{"compound": "Pt2Ni4Al3Ge3", "space_group": "No. 139", "method": "AM05", "DOS near E_F (about ±0.4 eV) [states/eV per atom]": 0.388}
{"compound": "Zr2Co2Ag", "space_group": "No. 12", "method": "PBEsol", "DOS near E_F (about ±0.4 eV) [states/eV per atom]": 0.908, "spin polarization near the Fermi level [%]": -1.97}
{"compound": "La3YSc4Sb4", "space_group": "No. 107", "system": "[001], [100] shear strain component = +5.4%", "method": "HSE06", "DOS near E_F (about ±0.4 eV) [states/eV per atom]": 0.686, "strain energy [meV/atom]": 9.285, "τ [GPa]": 1.988}
{"compound": "Ca4CuAu3Ga2", "space_group": "Cm", "method": "PBEsol", "DOS near E_F (about ±0.4 eV) [states/eV per atom]": 0.497, "Voigt–Reuss–Hill shear modulus [GPa]": 25.00, "Hill Young's modulus E_H [GPa]": 66.37, "highest Γ-point phonon frequency of the simulation cell [cm-1]": 212.0, "mixing enthalpy with respect to Immm Ca2Cu2Ga and Immm Ca2Au2Ga [meV/atom]": -8.373, "ν_VRH": 0.328}
{"compound": "Rh2Co3", "space_group": "No. 139", "method": "PBEsol", "DOS near E_F (about ±0.4 eV) [states/eV per atom]": 1.366, "spin polarization near the Fermi level [%]": -20.90, "maximum site-projected spin moment [μB]": 1.711}
{"compound": "NiPt3Cu8", "space_group": "No. 164", "method": "BEEF-vdW", "DOS near E_F (about ±0.4 eV) [states/eV per atom]": 0.462}
{"compound": "Sn2C9Si", "space_group": "No. 156", "method": "TASK", "DOS near E_F (about ±0.4 eV) [states/eV per atom]": 0.219}
{"compound": "Ta6NiPt", "space_group": "No. 200", "method": "LDA", "remark": "doubtful: the average over energy may be far from the value at the Fermi level itself, and can even change the other way", "DOS near E_F (about ±0.4 eV) [states/eV per atom]": 0.972}
{"compound": "Zr4PtNi", "space_group": "No. 123", "method": "r²SCAN+rVV10", "DOS near E_F (about ±0.4 eV) [states/eV per atom]": 0.704}
{"compound": "Ag2ZnIn", "space_group": "No. 69", "method": "PBEsol+D3", "DOS near E_F (about ±0.4 eV) [states/eV per atom]": 0.294}
{"compound": "Pb2Si2CGe3", "space_group": "No. 8", "method": "LAK", "DOS near E_F (about ±0.4 eV) [states/eV per atom]": 0.119}
{"compound": "Sc2Co2MnFeGe4", "space_group": "C222", "method": "HSE06", "remark": "not the ground state", "DOS near E_F (about ±0.4 eV) [states/eV per atom]": 0.282, "spin polarization near the Fermi level [%]": -30.89, "maximum site-projected spin moment [μB]": 3.935}
{"compound": "NbCoNiSi2", "space_group": "No. 22", "method": "vdW-DF-C09", "DOS near E_F (about ±0.4 eV) [states/eV per atom]": 0.650, "spin polarization near the Fermi level [%]": 1.09, "maximum site-projected spin moment [μB]": 0.105}
{"compound": "NbWRu6Si4", "space_group": "No. 139", "system": "uniaxial strain ∥ [001]: +1%", "method": "HISS", "DOS near E_F (about ±0.4 eV) [states/eV per atom]": 0.319}
{"compound": "Sc4TiNbIn6", "space_group": "No. 139", "method": "HISS", "DOS near E_F (about ±0.4 eV) [states/eV per atom]": 0.333, "spin polarization near the Fermi level [%]": 28.44, "maximum site-projected spin moment [μB]": 1.400}
{"compound": "Ti2NbWAl2", "space_group": "No. 107", "method": "PBEsol", "DOS near E_F (about ±0.4 eV) [states/eV per atom]": 0.756, "highest Γ-point phonon frequency of the simulation cell [cm-1]": 340.6, "mixing enthalpy with respect to P4/mmm Ti3WAl2 and P4/mmm Nb3WAl2 [meV/atom]": 0.412}
{"compound": "Sr4Sc4In3Ga", "space_group": "No. 107", "system": "uniaxial strain ∥ [110]: +2%", "method": "LDA", "DOS near E_F (about ±0.4 eV) [states/eV per atom]": 0.789}
{"compound": "Mg3Pd6Ag2Au", "space_group": "C2/m", "system": "-0.8% biaxial strain in the (001) plane", "method": "optB88-vdW", "DOS near E_F (about ±0.4 eV) [states/eV per atom]": 0.377}
{"compound": "Sr2PdPtAs2", "space_group": "No. 7", "method": "PBEsol", "DOS near E_F (about ±0.4 eV) [states/eV per atom]": 0.411}
{"compound": "TaVCu6Zn4", "space_group": "No. 139", "system": "pressure: 20 GPa", "method": "BLYP", "DOS near E_F (about ±0.4 eV) [states/eV per atom]": 0.453}
{"compound": "Rh3Cu6InSn2", "space_group": "No. 12", "system": "[010], [100] shear strain component = +1.5%", "method": "r2SCAN", "DOS near E_F (about ±0.4 eV) [states/eV per atom]": 0.359, "strain energy [meV/atom]": 0.681, "τ [GPa]": 1.033}
{"compound": "Pd9InSb2", "space_group": "P-3m1", "method": "SOGGA11", "DOS near E_F (about ±0.4 eV) [states/eV per atom]": 0.412}
{"compound": "1T-NbS2", "method": "rev-vdW-DF2", "DOS near E_F (about ±0.4 eV) [states/eV per atom]": 0.536}
{"compound": "HfMoGe", "space_group": "No. 62", "method": "WC", "DOS near E_F (about ±0.4 eV) [states/eV per atom]": 0.469}